DFT results

Within r²SCAN, the magnesium–gallium complex (Mg<sub>Zr</sub>–Ga<sub>Zr</sub>) in m-ZrO<sub>2</sub> (remark: the host may rearrange around Ga_Zr–Mg_Zr(-1)) is found to have a metastable (-/2-) charge transition level above the VBM of 1.32 eV.
the (001) Zr<sub>4</sub>CuSi<sub>4</sub> surface [C2/m, #12] (terminated by ZrSi over ZrSi and Cu) was studied in r²SCAN, where its tensile surface stress τ averaged over in-plane directions equals 2.0 N/m.
the (001) DyAgSe<sub>2</sub> surface [P2<sub>1</sub>2<sub>1</sub>2<sub>1</sub>, #19] (terminated by Se over DyAg, Se and Se, from the bulk band edges) was studied in HSE06 (remark: 4f levels left out), where its IP equals 6.3 eV.
Within r2SCAN with HSE06 band edges, V on Cu's site in AgCu2PS4 [Pmn21] is found to have a ZPL (h⁺ capture at q = 0) of 1.48 eV, a Franck-Condon shift d<sub>FC</sub> for capture of a hole by a center of charge 0 of 0.75 eV, a mean energy of the phonons coupled to hole capture by a centre of charge 0 of 17 meV, a lower limit on the Huang–Rhys factor for hole capture by a center of charge 0 of 43.7, a classical barrier for nonradiative hole capture in charge state 0 of 0.17 eV and a peak emission energy E<sub>em</sub> for hole capture at charge 0 (if radiative) of 0.72 eV.
Within r²SCAN, LaCuO2 [P63/mmc] is found to have a d<sub>NN</sub>(Cu–O) of 1.79 Å and a d<sub>NN</sub>(La–O) of 2.45 Å.
Within r2SCAN with HSE06 band edges, interstitial Mg in BaMgF4 [Cmc21] (remark: further charges may be stable) is found to have a luminescence band width at room temperature for capture of a hole by the defect with charge +1 of 0.90 eV.
The (100) surface of Ag2GeTe2Se [Cmc21] (ending in Te over Ag) was studied in r2SCAN+rVV10, where its calculated surface bandgap E<sub>g</sub> equals 0.18 eV.
Lithium substituting for magnesium (Li<sub>Mg</sub>) in SrMgSbF [P4/nmm, #129] was studied in DD-RSH-CAM, where its (0/-) charge transition level above the VBM equals 0.03 eV and its (0/-) charge transition level below the CBM equals 1.94 eV.
Within r²SCAN, the (0001) LaInPO surface [R-3m, #166] (terminated by O over La, from the bulk band edges) is found to have an IP of 3.5 eV.
Within HSE06, carbon substituting for oxygen (C<sub>O</sub>) in cubic Dy<sub>2</sub>O<sub>3</sub> (remark: 4f levels left out) is found to have a (4+/3+) charge transition level above the VBM of 2.59 eV, a (4+/3+) charge transition level below the CBM of 2.89 eV, a (3+/2+) charge transition level above the VBM of 2.61 eV, a (3+/2+) charge transition level below the CBM of 2.87 eV, a (2+/+) charge transition level above the VBM of 3.12 eV and a (2+/+) charge transition level below the CBM of 2.36 eV.
Within r²SCAN, the (110) surface plane of AgZrO(AsO<sub>4</sub>) [C2/c, #15] (terminated by Ag (out of AgAs) over O, As (out of AgAs) and O) is found to have a specific surface energy of 0.9 J/m².
Within HSE06, the (111) Bi<sub>2</sub>Cu<sub>5</sub>B<sub>4</sub>O<sub>14</sub> surface [P-1, #2] (terminated by O over Bi, from the bulk band edges) is found to have an IP of 6.5 eV.
Within HSE06, N on O's site next to a vacancy of O in wurtzite ZnO [P63mc] is found to have a pair binding energy for Fermi energy at mid-gap (energy cost of separating the pair) of 0.96 eV, a pair binding energy for Fermi energy at the conduction band edge (energy cost of separating the pair) of 0.10 eV and a pair binding energy for neutral pair from neutral constituents (energy cost of separating the pair) of 0.63 eV.
The (02-21) surface of LaFe12B6 [R-3m] (ending in La over 2 Fe) was studied in r²SCAN, where its workfunction equals 3.2 eV.
Potassium substituting for barium (K<sub>Ba</sub>) in BaPtCl<sub>6</sub> [C2/c, #15] was studied in r2SCAN+rVV10 with HSE06 band edges (remark: further charges may be stable), where its unpaired-electron count n<sub>unp</sub> at a net charge of 0 equals 1 and its unpaired-electron count n<sub>unp</sub> at a net charge of -1 equals 0.00.
A chemically disordered alloy of Co<sub>0.25</sub>Mn<sub>0.75</sub>Si [P2<sub>1</sub>3, #198] was studied in r²SCAN, where its formation energy from the elements equals -0.3 eV per atom.
Within r²SCAN, the (100) surface of Sr2Ir(OH)8 [P21/c] (ending in H (out of OH) over O, H, O (out of OH) and Sr) is found to have a tensile surface stress τ averaged over in-plane directions of 0.1 N/m.
A zinc vacancy (V<sub>Zn</sub>) in ZnAlAsSe [R3m, #160] was studied in r2SCAN with HSE06 band edges (remark: further charges may be stable), where its (-/2-) charge transition level above the VBM equals 1.30 eV and its (-/2-) charge transition level below the CBM equals 1.12 eV.
Nitrogen in an interstitial position (N<sub>i</sub>) in HfSiO<sub>4</sub> [I4<sub>1</sub>/amd, #141] was studied in r2SCAN with HSE06 band edges, where its luminescence band width at room temperature for capture of an electron by the defect with charge 0 equals 0.87 eV.
The tantalum–silicon complex (Ta<sub>Hf</sub>–Si<sub>Hf</sub>) in HfO<sub>2</sub> [Pca2<sub>1</sub>, #29] was studied in r²SCAN, where its (2+/+) charge transition level above the VBM equals 0.14 eV, its (+/-) charge transition level above the VBM equals 4.04 eV and its (-/2-) charge transition level above the VBM equals 4.41 eV.
F on S's site in LaPS4 [I41/acd] (site 32g at 0.1 0.11 0.0, in the growth that favours it most) was studied in r2SCAN+rVV10 with HSE06 band edges (remark: further charges may be stable), where its E<sub>form</sub> at the VBM (q = +1) equals -0.29 eV, its E<sub>form</sub> at the VBM (q = 0) equals 1.61 eV and its E<sub>form</sub> at the VBM (q = -1) equals 3.34 eV.
Within r2SCAN with HSE06 band edges, antisite fluorine on the oxygen sublattice (F<sub>O</sub>) in K<sub>2</sub>AlF<sub>5</sub>·H<sub>2</sub>O [Cmcm, #63] (optimal growth conditions for forming the defect) is found to have an E<sub>form</sub> at the VBM (q = +1) of -2.38 eV and an E<sub>form</sub> at the VBM (q = -1) of 7.32 eV.
the (101) TiSnS<sub>3</sub> surface [Pnma, #62] (terminated by Sn over S and S, from the bulk band edges) was studied in r2SCAN+rVV10, where its IP equals 4.9 eV.
A zinc vacancy (V<sub>Zn</sub>) in ZnBeTe<sub>2</sub> [Pmn2<sub>1</sub>, #31] was studied in r2SCAN+rVV10 with HSE06 band edges (remark: further charges may be stable), where its unpaired-electron count n<sub>unp</sub> at a net charge of -1 equals 1 and its unpaired-electron count n<sub>unp</sub> at a net charge of -2 equals 0.00.